Y3Pd2Au3 in P-62m by DFT (r2SCAN) => density 10.46 g/cm³, energy above competing phases 14 meV/atom, cohesive energy 4.77 eV/atom, states at Fermi level 0.62 per eV per atom
rhombohedral DySbTe2Se in R3m, rhombohedral by r2SCAN+rVV10 => density 6.66 g/cm³, energy above competing phases 89 meV/atom
tetragonal Cu4ZrTe4 in I-42m, tetragonal by DFT (r2SCAN) => density 6.36 g/cm³, energy above competing phases 43 meV/atom, cohesive energy 3.76 eV/atom
monoclinic Cd2ZnTe3 in Cc, monoclinic by r2SCAN+rVV10 => density 5.77 g/cm³, energy above competing phases 4 meV/atom, cohesive energy 2.49 eV/atom
rhombohedral HgCdTeSe in R3m, rhombohedral by r2SCAN+rVV10 => density 6.83 g/cm³, energy above competing phases 41 meV/atom, cohesive energy 2.22 eV/atom
hexagonal CaIn2 in P6_3/mmc, hexagonal by r2SCAN+rVV10 => density 5.62 g/cm³, energy above competing phases -116 meV/atom, cohesive energy 3.10 eV/atom, states at Fermi level 0.12 per eV per atom
LaRhS3 in Pnma by r2SCAN+rVV10 => density 5.80 g/cm³, energy above competing phases 2 meV/atom, cohesive energy 5.45 eV/atom
hexagonal KZnAs in P6_3/mmc, hexagonal by DFT (r2SCAN) => density 3.79 g/cm³, energy above competing phases -103 meV/atom, cohesive energy 2.34 eV/atom